With r²SCAN with HSE06 band edges, we obtain for amorphous ZrO2 with a crystalline HfC metal gate, interfacial oxygen 7 nm⁻² (remark: a learned potential made the glass; doubtful) a p-type Schottky barrier of 4.067 eV.
With r²SCAN, we obtain for an InAlAs2 channel with an amorphous P0.8Be0.2O2.2 dielectric (remark: a learned potential made the glass; this method failed its lab check) a dielectric layer mass density of 1.964 g/cm^3 and an electronic contribution to the insulator's dielectric constant of 2.012.